Calculated properties

formula, symmetry, system, functional, remark, result
Nb2Co5Rh, I4/mmm, -, RPA@r2SCAN, -, energy of formation -0.1 eV/atom
AgCu₄Y, F-43m, -, LDA, -, computed band gap 0.0 eV
LaNi2P2, I4/mmm, +2% biaxial strain in the (001) plane, HSE06, -, density of states within about 0.2 eV of the Fermi level 0.294 states/eV per atom
PtNi₃La₄Si₄, C2, -, MACE-MPA-0 (machine-learned potential), -, transverse speed of sound in a polycrystal 2.113 km/s; elastic Debye temperature 255.6 K
LiScTe2, P-3m1, -, r2SCAN+SOC, -, computed band gap 0.5 eV
In₂ZnTi₂Zr, I4/mmm, -, BEEF-vdW, -, volume 19 Å³/atom
Ga₂BiLaO₆, R3, -, PBEsol, without LO-TO splitting, top optical phonon 685 cm-1
SnPb₃Ba₂S₆, C2, -, PBEsol, -, highest zone-centre vibration of the computed cell 242.6 cm⁻¹